[r²SCAN+rVV10 with HSE06 band edges] BaSe3 (space group P-421m), interstitial H (remark: further charges may be stable): transition level (+/-) above Ev = 1.01 eV, transition level (+/-) below Ec = 0.90 eV
[r²SCAN with HSE06 band edges] Y3CuGeS7 (space group P63), N incorporated on the S sublattice (N(S)), Wyckoff position 2b at (1/3, 2/3, 0.79) (remark: further charges may be stable): acceptor level (0/-) above Ev = 0.75 eV, acceptor level (0/-) below Ec = 2.11 eV
[r²SCAN with HSE06 band edges] MgZnSeS (space group R3m), N incorporated on the S sublattice (N(S)) (remark: further charges may be stable): acceptor level (0/-) above Ev = 0.54 eV, acceptor level (0/-) below Ec = 2.48 eV
[r²SCAN with HSE06 band edges] AgSnO(PO4) (space group C2/c), O self-interstitial (O(i)) (remark: further charges may be stable): double acceptor level (-/2-) above Ev = 2.15 eV, double acceptor level (-/2-) below Ec = 1.04 eV